First-principles data

vdW-DF-cx run on MgPbSn2Te4 [P2/m] (remark: doubtful: it includes the strain energy of another functional's geometry) finished: formation enthalpy = -0.45 eV/atom
r2SCAN run on FePdP [P4/nmm] finished: unit-cell parameter a = 3.599 angstrom, c = 5.874 angstrom, D_calc = 8.436 g/cm3, mean nearest-neighbour distance = 2.249 angstrom
r2SCAN+D3(BJ) run on Ti2Mo2S5Se3 [P3m1], +2.25% shear strain between [11-20] and [1-100] finished: mean nearest-neighbour distance = 2.436 angstrom, shortest S–neighbor distance in the first coordination shell = 2.385 angstrom, maximum distance from S to its first-shell neighbors = 2.442 angstrom
r2SCAN run on InGaAl2N4 [Cm] finished: isotropic aggregate VS = 4.388 km s⁻¹, Debye characteristic temperature from elastic data = 637.0 K
r2SCAN+D3(BJ) run on Hf3SSe4Te [P3m1], -1% uniaxial strain along [11-20] finished: lowest Γ-point phonon frequency excluding acoustic modes (imaginary reported as negative) = 17.31 1/cm
PBEsol run on magnesium hexafluorozirconate [R-3] finished: volume per atom = 15.9 Å^3/atom
vdW-DF2 run on TiNb2Mo3 [Cmm2], +1.2% biaxial strain in the (100) plane finished: calculated Eg = 0.00 eV
DD-r2SCANH run on BeMgCd2Te4 [P-42m] finished: calculated Eg (direct) = 2.731 eV
PET-OMat-S (machine-learned potential) run on Mg3SnS4 [P4/mmm] finished: formation enthalpy = -1.09 eV/atom
HSE12s run on Co2NbSi2 [I4/mmm] finished: near-Fermi-level density of states (DOS, window half-width ≈ 0.2 eV) = 0.338 states/eV per atom
HSEsol run on K2LiAs [R3m], on the lattice of K2LiP finished: calculated Eg = 0.75 eV
HSE06 run on W2MoNi [P4/mmm] finished: Debye characteristic temperature from elastic data = 272.6 K
HSE06 run on MnFeIr6Al4 [C2/m] finished: near-Fermi-level density of states (DOS, window half-width ≈ 0.4 eV) = 0.117 states/eV per atom, degree of spin polarisation around EF = 48.40 %, maximum local spin moment = 4.145 μ_B
PBEsol run on CsBiTe2 [R3m] (remark: without LO-TO splitting) finished: highest Γ-point phonon frequency = 126 1/cm
LDA run on Nb3Te [Pm-3n] finished: calculated Eg = 0.00 eV; vs experimental value: band gap 0 eV (A15, a metal, no gap)
rev-vdW-DF2 run on HfNi6Al [P-6m2] finished: calculated Eg = 0.00 eV
r2SCAN run on anticotunnite lithium oxide, -0.8% uniaxial strain along [100] finished: strain energy Es = 0.475 meV/atom, stress along the uniaxial loading direction (positive for tension) = -1.618 GPa
r2SCAN+D4 run on ordered Cs0.25K0.75Cl [Cmmm], +4.5% biaxial strain in the (010) plane finished: calculated Eg (direct) = 5.368 eV
r2SCAN run on SrBiAsO6 [P312], -1.2% biaxial strain in the (0001) plane finished: lowest Γ-point phonon frequency excluding acoustic modes (imaginary reported as negative) = 108.6 1/cm
r2SCAN+D3(BJ)-ATM run on LiF [P63/mmc] finished: lowest Γ-point phonon frequency excluding acoustic modes (imaginary reported as negative) = 250.0 1/cm, mean high-frequency relative permittivity = 1.867, polarization-averaged long-wavelength refractive index = 1.366, birefringence Δn (ne − no) = 0.004; vs experimental value: LiF (Fm-3m): electronic permittivity 1.91, refractive index 1.39 (visible spectrum)
PBEsol run on Al3BN2P2 [Pm] finished: polycrystalline shear modulus in the Voigt-Reuss-Hill approximation = 79.94 GPa, E_Hill = 201.5 GPa, ν (Hill average) = 0.260, longitudinal wave velocity of the polycrystalline aggregate = 9.251 km s⁻¹, isotropic aggregate VS = 5.267 km s⁻¹, Debye characteristic temperature from elastic data = 739.6 K
PET-OMat-S (machine-learned potential) run on 2H-silver, -2% biaxial strain in the (11-20) plane finished: strain energy Es = 4.679 meV/atom, average in-plane stress (σxx + σyy)/2 (tensile > 0) = -2.061 GPa
PBEsol run on KRhO2 [R3m] finished: formation enthalpy = -1.10 eV/atom
r2SCAN run on tetragonal palladium oxide [P42/mmc] finished: compression modulus = 181 GPa